Crystal, Space group, Theory, Remark, Result
LiGaS2, P3m1, r²SCAN, -, total magnetic moment per atom 0.00 μB per atom
rhombohedral BaTiP2, No. 166, r²SCAN, -, ρ_calc 4.50 g/cc; ΔE vs. competing phases 186 meV atom⁻¹; energy of cohesion 4.47 eV per atom; electronic DOS g(E_F) 0.21 per eV per atom
trigonal ordered Na0.5Li0.5ScTe2, No. 164, r2SCAN+rVV10, -, total magnetic moment per atom 0.00 μB per atom
orthorhombic CaYPS, No. 59, HSE, -, theoretical band gap 1.02 eV
trigonal CaAl2SiN4, No. 152, r²SCAN, -, G 128 GPa; elastic modulus 312 GPa
monoclinic PrCrN3, No. 15, MS2, 4f moments left out, total magnetic moment per atom 0.00 μB per atom
monoclinic Ca5Mg4N6, No. 12, DD-RSH-CAM, -, "theoretical bandgap difference (lowest direct − fundamental, DD-RSH-CAM) 0.00 eV"
trigonal Lu2YN3, No. 164, r²SCAN, -, enthalpy of formation -2.02 eV per atom